Simulation summary

## SiGe (Imm2)
DFT-r2SCAN results
calculated band gap: 0.21 eV
observed: Si0.5Ge0.5 (alloy, amorphous): optical gap = 1.43 eV (film, hydrogenated a-Si,Ge:H, about 50 at.% Ge, magnetron sputtered, Tauc plot)

## niobium nickel aluminum silicide Nb8Ni2AlSi (P422), using the Nb8Ni2SnSi cell parameters
DFT-PBE results
calculated band gap: 0.00 eV

## vanadium boride V3B2 (P4/mbm)
BLYP results
calculated band gap: 0.00 eV
observed: band gap = 0 eV (metallic, no gap)

## magnesium mercury sulfide MgHg4S5 (I-4m2), using the CdHg4S5 cell parameters
B3LYP results
calculated band gap: 1.18 eV

## LiCdC12 (P6/mmm)
DFT-r2SCAN results
remark: doubtful: it relaxed to a cell whose proportions differ from the given one's by over 8%
calculated band gap: 0.00 eV

## HfSiC2 (P63mc), +1.5% uniaxial strain along [11-20]
DFT-PBEsol results
calculated band gap: 1.14 eV

## rutile SnO2 (P42/mnm), -1.5% uniaxial strain along [100]
DFT-PBE results
calculated band gap: 1.10 eV
observed: unstrained SnO2 (rutile, P42/mnm): band gap = 3.6 eV (single crystal)

## mercuric fluoride (HgF2) (P42/mnm)
GW (G0W0@PBE) results
calculated band gap: 3.69 eV

## palladium nickel silicide PdNiSi2 (Pm)
DFT-PBEsol results
calculated band gap: 0.00 eV

## copper aluminum disulfide (CuAlS2) (P63/mmc)
DFT-HSE06 results
calculated band gap: 2.42 eV
observed: CuAlS2 (chalcopyrite): band gap = 3.5 eV (approximate)

## cadmium telluride (CdTe)
GW (G0W0@LDA) results
calculated band gap: 1.40 eV
observed: band gap = 1.5 eV (zinc blende)

## ellisite (Tl3AsS3)
DFT-PBE results
calculated band gap: 1.23 eV